Formula & Space group & System & Theory & Remark & Result \\
\hline
the gas-phase dissociation MnCp(CO)2(NH3) → MnCp(CO)2 + NH3 & - & - & B2GP-PLYP-D3(BJ)//ωB97X-D3(BJ) & not checked against measurements; the double hybrid and the other functionals disagree; a ground state's spin is unsure; spin-contaminated & bond dissociation energy at 0 K 1.81 eV \\
orthorhombic HfO2 & Pca2_1, No. 29 & Va_O-Si_Hf associate, charge -3, spin 1/2, on the O site with 3 Hf at a mean 2.10 Å, about C1 symmetry, nucleus: O with 1 Si at 1.79 Å and 2 Hf at 2.08 to 2.11 Å, 1.79 Å from the atom with the most spin & HSE06 & the electron may be partly the host's own & p-projected spin magnetization within the atom's PAW sphere 0.015 electrons \\
V_Si near the polar-face nitrided SiO2–4H-SiC interface & - & 1.3 Å into the 4H-SiC from interface 2, the C face, (000-1), of 4H-SiC against nitrided SiO2, at a site bonded to 2 C + 2 N & HSE06 & one site in one model & M_tot (spin) for charge state -2 0.00 μ_B; closest N···C approach across the vacancy at charge state -2 1.50 angstrom \\
the reaction SiH3SiH* → SiH3* + SiH* on Ni/Si-terminated NiSi(010) (axes b < a < c) & - & - & rev-vdW-DF2 & the saddle has no imaginary mode on a rigid slab; the saddle is mainly another motion than the bond's breaking & silicon–silicon distance in the transition structure (bond being broken) 2.40 angstrom; q_Bader(ads) at the TS 0.04 e; zero-point energy correction to the forward activation energy -0.02 eV \\
clean Si(100)-p(2×2) surface with asymmetric dimers & - & surface Si atom (bonded to 3 Si, and to N of the adsorbate; 0.3 Å below the adsorbate-free surface's top heavy atom) beside reacted Ta(NtBu)(NEt2)3 (split into C12H29N3Ta (on Si) and C4H10N (on Si)), coverage 0.42 per nm² & r2SCAN ΔSCF on r2SCAN+rVV10 geometries & its lab check passed, but had no case like this; other products may be lower & BE(Si 2p3/2) relative to E_vac of the surface prior to adsorption (single-line experimental calibration) 105.00 eV; Si 2p3/2 chemical shift referenced to the substrate's own Si 2p3/2 line 0.75 eV; Si 2p3/2 XPS shift due to initial-state effects, measured from the substrate's own peak 0.60 eV; final-state (screening) contribution to the Si 2p3/2 binding energy shift from the substrate line 0.15 eV \\
α-Al2O3 & R-3c & C on Al's site next to C on Al's site, charge +4, Ci symmetry, atom: one of the defect's two C, with 3 O as neighbours & r2SCAN & - & on-site IFC along the stiffest principal axis (rest of the lattice fixed) 74.5 eV/Å²; self-force constant along the middle principal axis with the rest of the lattice frozen 58.8 eV/Å²; self-force constant along the softest principal axis with the rest of the lattice frozen 24.1 eV/Å² \\
gaseous HfCl3(dmp) & - & name: trichloro(3-dimethylaminopropyl)hafnium & G0W0@ωB97X-D3(BJ)//ωB97X-D3(BJ) & not checked against measurements & IE of occupied level 19, numbered from the top with degenerate levels merged 20.9 eV; IE of occupied level 20, numbered from the top with degenerate levels merged 22.6 eV; IE of occupied level 21, numbered from the top with degenerate levels merged 23.8 eV; IE of occupied level 22, numbered from the top with degenerate levels merged 23.9 eV; IE of occupied level 23, numbered from the top with degenerate levels merged 24.5 eV; IE of occupied level 24, numbered from the top with degenerate levels merged 24.8 eV \\
non-crystalline Ga-Zn oxide of metal composition Ga:Zn = 1:5 & - & O atom (of a hydroxyl; neighbours Zn at 1.95 Å (which has 4 O), Zn at 2.00 Å (4 O); H at 0.983 Å; 0.98 Å from the defect) at interstitial H (charge +1; as a hydroxyl; nearest metals Zn at 2.4 Å, Zn at 2.6 Å, Zn at 3.1 Å, Ga at 3.1 Å and Zn at 3.1 Å), 1 eV broadening, energy scale calibrated to ZnO's measured peak & LAK with a full core hole on r2SCAN geometries & not checked against measurements; a learned potential made the glass & oxygen K-edge photoabsorption cross section at peak 1 of 2 0.99 Mb; O K-edge XAS peak cross-section (peak 2 of 2) 1.44 Mb \\